DFT results

According to r2SCAN, amorphous 85.7SiO2·14.3Li2O (remark: a learned potential made the glass) has a static dielectric constant of 5.02.

At the r2SCAN level, amorphous 47.6ZnO·31.7SiO2·14.8WO3·5.8In2O3 (remark: a learned potential made the glass) shows a static dielectric constant of 9.55.

At the r2SCAN level, amorphous 71.5SiO2·21.2Al2O3·7.3ZnO (remark: a learned potential made the glass) shows a static dielectric constant of 5.57.

According to r2SCAN, amorphous 42.2La2O3·41.3Ta2O5·16.5HfO2 (remark: a learned potential made the glass) has a static dielectric constant of 20.7.

At the r2SCAN level, amorphous B64Si19Al17 oxynitride with 5% N (remark: a learned potential made the glass) shows a static dielectric constant of 4.04.

According to r2SCAN, amorphous 37La2O3·51.9TiO2·11.1Sc2O3 (remark: a learned potential made the glass) has a static dielectric constant of 23.5.

At the r2SCAN level, a-Hf0.52Si0.48O0.8N0.8 (remark: a learned potential made the glass) shows a static dielectric constant of 15.7.

At the r2SCAN level, amorphous Si68Y20Al12 oxynitride with 20% N (remark: a learned potential made the glass) shows a static dielectric constant of 8.65.

At the r2SCAN level, a-Si0.66Y0.25Al0.09O1.012N0.545 (remark: a learned potential made the glass) shows a static dielectric constant of 9.55.

At the r2SCAN level, a-Si19B28N31H22 (at.%, 2.561 g/cm3) (remark: a learned potential made the glass) shows a static dielectric constant of 11.2.

According to r2SCAN, amorphous 53.2Ta2O5·30.3Nb2O5·16.5ZrO2 (remark: a learned potential made the glass) has a static dielectric constant of 21.4.

At the r2SCAN level, amorphous Si88B12 oxide (remark: a learned potential made the glass) shows a static dielectric constant of 3.53.